DFT results

W3TaS8 (P-6m2) by PBE → electronic DOS in a window of about ±0.4 eV centered on the Fermi energy 0.171 states/eV per atom
orthorhombic La3TiAl2O9 (lanthanum titanium aluminum oxide) (Cmmm), biaxial ε∥ = -0.8%, (001) plane by r²SCAN → electronic DOS in a window of about ±0.4 eV centered on the Fermi energy 0.173 states/eV per atom, spin polarization near the Fermi level 61.29 %, maximum atom-resolved spin moment 0.697 Bohr magnetons, E_strain 1.787 meV/atom, mean in-plane normal stress in the tension-positive convention -3.125 GPa
trigonal NbMo3S6Se2 (P3m1) by LDA → electronic DOS in a window of about ±0.4 eV centered on the Fermi energy 0.193 states/eV per atom
orthorhombic PbSi2Ge3 (C222), biaxial ε∥ = +3%, (010) plane by PBEsol → electronic DOS in a window of about ±0.4 eV centered on the Fermi energy 0.118 states/eV per atom